amorphous gallium zinc oxide with an atomic Ga:Zn ratio of 1:1, O atom (bonded to 1 Ga and 2 Zn; 3.78 Å from the defect) at interstitial H (charge +1; as a hydroxyl; nearest metals Zn at 2.2 Å, Zn at 2.5 Å, Ga at 2.7 Å, Zn at 2.7 Å and Ga at 2.8 Å) by r2SCAN (remark: not checked against measurements; a learned potential made the glass; includes a lasting rearrangement of the glass; without the cell's charged background, about 0.2 eV higher per unit of positive charge; with the core hole its sign may differ) -> O 1s binding energy shift without final-state effects, relative to the O average in the defect-free film -0.29 eV, initial-state ΔBE(O 1s) vs. the same atom without the defect 0.01 eV
normal Si-Si bond near the interface between SiO2 and Si0.75Ge0.25(001) strained to the Si lattice constant, 1.6 Å into the Si0.75Ge0.25 from interface 1, total charge 0, reaction: Si-Si + H2S → Si-SH + H-Si by HISS (remark: one path at one site in one model; an end point may not be fully relaxed; more than one step, with one saddle converged; the products have a lower arrangement; not checked against measurements) -> ETS − EFS 1.16 eV
Si(100)-(2×1):H (one H per dimer atom), reaction Si-H* + InCl3 → Si-InCl2* + HCl (ligand exchange on a hydrogen-ended surface), 1.18 nm² cell by rev-vdW-DF2//r2SCAN+rVV10 (remark: not checked against measurements; a higher saddle may lie on the way; other bonds change too) -> E_act (adsorbed reactants → TS) 0.94 eV, ETS relative to the separated reactants 0.25 eV, reverse activation energy relative to the adsorbed products 0.70 eV, overall barrier Eb (biggest climb from any state to a downstream state, up to and including desorption) 0.94 eV
Al3Zr [I4/mmm, #139], free-standing (001) slab, 5.38 nm thick,, D023 structure, 37 atomic layers, both faces Al-terminated and cut 2.14 Å above the next Al/Zr layer, 300 K, current along [010], by projection on atomic spheres by r2SCAN -> proportion of the total ballistic conductance G_bal in atomic plane 13 from the top (a plane of aluminum) 1.3 %, proportion of the total ballistic conductance G_bal in atomic plane 14 from the top (a plane of aluminum) 0.7 %, proportion of the total ballistic conductance G_bal in atomic plane 15 from the top (a plane of zirconium) 5.5 %, proportion of the total ballistic conductance G_bal in atomic plane 16 from the top (a plane of aluminum) 1.2 %, proportion of the total ballistic conductance G_bal in atomic plane 17 from the top (a plane of zirconium) 5.7 %, proportion of the total ballistic conductance G_bal in atomic plane 18 from the top (a plane of aluminum) 0.7 %